Computed values

DFT (LDA) gives Y3InGa3AlN8 (space group Pm) a formation energy referenced to the Pm phases of In$_4$Ga$_3$AlN$_8$ and Y$_4$Ga$_3$AlN$_8$ of -0.093 meV per atom.